Computed values

With r²SCAN, we obtain for Mn substituting for Si in copper zinc silicon selenide (Cu2ZnSiSe4) in Pmn21 (1 out of 4) a length of lattice vector a of 7.778 angstrom, a b-axis lattice constant of 6.771 angstrom, a unit-cell edge length c of 6.483 angstrom, an average nearest-neighbor distance at the 4-coordinate dopant site of 2.438 angstrom and a ΔV_atom/V_atom of 0.995 %.

Calculations on PbCd5S3Se3 in Cm with HSE yield a length of lattice vector a of 15.60 angstrom, a b-axis lattice constant of 4.319 angstrom and a unit-cell edge length c of 10.40 angstrom.

With MACE-MPA-0 (machine-learned potential), we obtain for the neutral Zn vacancy (site 4 of 5) in Mg3Zn5O8 in R3m (relative to the pure elements, supercell of 48 atoms) a defect formation energy of 4.7 eV.

Calculations on O substituting for N (next to 1 Zr) in Ba2ZrTiN4 in P4mm (1 out of 16) with HSE (remark: doubtful) yield a calculated width of the largest electronic gap close to EF of 1.722 eV, a M_tot per cell of 0.249 Bohr magnetons and a maximum spin magnetic moment on a single atom of 0.006 Bohr magnetons.